First-principles data

Hf4S4Te3Se, atomically thin sheet by HSE06 (remark: doubtful: it includes the strain energy of another functional's geometry) → mixing enthalpy ΔH_mix with respect to HfSSe and HfSTe in the same 2D structure -1.200 meV per atom